First-principles data

compound  space group  system  theory  remark  result
TiRhSi  Pnma  r2SCAN structure, axes b < a < c  PBEsol  -  ballistic conductance per unit area across the (111) plane 0.489 ×10¹⁵ S/m²
Ca3Ni4Ga4  I-43m, no. 217  crystal structure from r2SCAN  LAK  -  ballistic conductance per unit area across the (001) plane 0.313 ×10¹⁵ S/m²; ballistic conductance per unit area across the (110) plane 0.335 ×10¹⁵ S/m²; ballistic conductance per unit area across the (111) plane 0.350 ×10¹⁵ S/m²
Zr5Ni4Al  P4/m, no. 83  crystal structure from r2SCAN  HSE06  -  ballistic conductance per unit area across the (001) plane 0.386 ×10¹⁵ S/m²; ballistic conductance per unit area across the (100) plane 0.268 ×10¹⁵ S/m²; ballistic conductance per unit area across the (110) plane 0.276 ×10¹⁵ S/m²; ballistic conductance per unit area across the (101) plane 0.376 ×10¹⁵ S/m²; ballistic conductance per unit area across the (111) plane 0.366 ×10¹⁵ S/m²
CrB-type NbB  Cmcm, no. 63  crystal structure from r2SCAN, cell edges c, a, b in order of increasing length  HSE06  -  ballistic conductance per unit area across the (001) plane 0.563 ×10¹⁵ S/m²; ballistic conductance per unit area across the (100) plane 0.439 ×10¹⁵ S/m²; ballistic conductance per unit area across the (010) plane 0.550 ×10¹⁵ S/m²; ballistic conductance per unit area across the (110) plane 0.454 ×10¹⁵ S/m²; ballistic conductance per unit area across the (101) plane 0.492 ×10¹⁵ S/m²; ballistic conductance per unit area across the (011) plane 0.563 ×10¹⁵ S/m²
skutterudite SrRu4Sb12  -  crystal structure from r2SCAN  r²SCAN+SOC  -  ballistic conductance per unit area across the (001) plane 0.122 ×10¹⁵ S/m²; ballistic conductance per unit area across the (110) plane 0.128 ×10¹⁵ S/m²; ballistic conductance per unit area across the (111) plane 0.129 ×10¹⁵ S/m²
rutile-type TaO2  -  crystal structure from r2SCAN  PBEsol  the lattice has imaginary phonons at 295 K in one or more functionals  ballistic conductance per unit area across the (001) plane 0.936 ×10¹⁵ S/m²; ballistic conductance per unit area across the (100) plane 0.439 ×10¹⁵ S/m²; ballistic conductance per unit area across the (110) plane 0.425 ×10¹⁵ S/m²; ballistic conductance per unit area across the (101) plane 0.868 ×10¹⁵ S/m²; ballistic conductance per unit area across the (111) plane 0.817 ×10¹⁵ S/m²
ScRu2  P6_3/mmc, no. 194  -  TASK  not checked against measurements  ballistic conductance per unit area across the (0001) plane 0.921 ×10¹⁵ S/m²; ballistic conductance per unit area across the (10-10) plane 0.572 ×10¹⁵ S/m²; ballistic conductance per unit area across the (11-20) plane 0.594 ×10¹⁵ S/m²; ballistic conductance per unit area across the (10-11) plane 0.701 ×10¹⁵ S/m²; ⟨G/A⟩ in the ballistic limit, averaged over all plane normals 0.735 ×10¹⁵ S/m²
half-Heusler MgPdSb  F-43m, no. 216  -  LAK  not checked against measurements  ballistic conductance per unit area across the (001) plane 0.650 ×10¹⁵ S/m²; ballistic conductance per unit area across the (110) plane 0.639 ×10¹⁵ S/m²; ballistic conductance per unit area across the (111) plane 0.674 ×10¹⁵ S/m²; ⟨G/A⟩ in the ballistic limit, averaged over all plane normals 0.655 ×10¹⁵ S/m²
Ta5As4  I4/m  r2SCAN structure  HSE06  -  ballistic conductance per unit area across the (001) plane 0.319 ×10¹⁵ S/m²; ballistic conductance per unit area across the (100) plane 0.190 ×10¹⁵ S/m²; ballistic conductance per unit area across the (110) plane 0.188 ×10¹⁵ S/m²; ballistic conductance per unit area across the (101) plane 0.307 ×10¹⁵ S/m²; ballistic conductance per unit area across the (111) plane 0.297 ×10¹⁵ S/m²
NbIr  Pmma, no. 51  -  TASK  not checked against measurements; the lattice has imaginary phonons at 295 K in one or more functionals  ballistic conductance per unit area across the (001) plane 0.825 ×10¹⁵ S/m²; ballistic conductance per unit area across the (100) plane 0.694 ×10¹⁵ S/m²; ballistic conductance per unit area across the (010) plane 0.962 ×10¹⁵ S/m²; ballistic conductance per unit area across the (110) plane 0.970 ×10¹⁵ S/m²; ballistic conductance per unit area across the (101) plane 0.832 ×10¹⁵ S/m²; ballistic conductance per unit area across the (011) plane 1.00 ×10¹⁵ S/m²
LaPd2Ga  Pnma, no. 62  structure relaxed with r2SCAN, axes chosen so that a > b > c  r²SCAN+SOC  -  ballistic conductance per unit area across the (001) plane 0.266 ×10¹⁵ S/m²; ballistic conductance per unit area across the (100) plane 0.263 ×10¹⁵ S/m²; ballistic conductance per unit area across the (010) plane 0.337 ×10¹⁵ S/m²; ballistic conductance per unit area across the (110) plane 0.313 ×10¹⁵ S/m²; ballistic conductance per unit area across the (101) plane 0.270 ×10¹⁵ S/m²; ballistic conductance per unit area across the (011) plane 0.305 ×10¹⁵ S/m²
Ta3B2  P4/mbm, no. 127  -  LAK  not checked against measurements  ballistic conductance per unit area across the (001) plane 0.601 ×10¹⁵ S/m²; ballistic conductance per unit area across the (100) plane 0.447 ×10¹⁵ S/m²; ballistic conductance per unit area across the (110) plane 0.439 ×10¹⁵ S/m²; ballistic conductance per unit area across the (101) plane 0.552 ×10¹⁵ S/m²; ballistic conductance per unit area across the (111) plane 0.523 ×10¹⁵ S/m²; ⟨G/A⟩ in the ballistic limit, averaged over all plane normals 0.486 ×10¹⁵ S/m²